Calculated properties

| Compound | Method | Remark | Thermochemical reaction threshold ΔE(0 K) [eV] |
|---|---|---|---|
| the gas-phase dissociative electron attachment e⁻ + SnOF → SnF + O⁻ | PBE0-D3(BJ)//ωB97X-D3(BJ) | not checked against measurements | 2.04 |
| gas-phase dissociative electron attachment e⁻ + ZrCl2(OiPr) → ZrCl(OiPr)⁻ + Cl | PBE0-D3(BJ)//ωB97X-D3(BJ) | not checked against measurements | 4.46 |
| gas-phase dissociative ionization e⁻ + Si(NMe2)3(OiPr) → Si(NMe2)3⁺ + OiPr + 2 e⁻ | B2GP-PLYP-D3(BJ)//ωB97X-D3(BJ) | not checked against measurements | 10.09 |
| gas-phase dissociative ionization e⁻ + SnCp(OH) → SnCp⁺ + OH + 2 e⁻ | ωB97M-V//ωB97X-D3(BJ) | not checked against measurements | 9.12 |